Crystal & Case & Method & Remark & Segregation energy of Ba from the film's middle, negative if favorable [eV per Ba] \\
\hline
a free-standing (101) film of 6 cation layers cut from tetragonal (P42/nmc) ZrO2 & indexed on a 3.6 × 3.6 × 5.2 Å cell, bare, doped with 1 Ba for Zr and 1 O vacancy per 45 Å² cell, dopants in the second cation layer & r²SCAN+rVV10 & this method missed its lab check; includes the doped film's leaving its phase with the dopants in the middle & -0.490 \\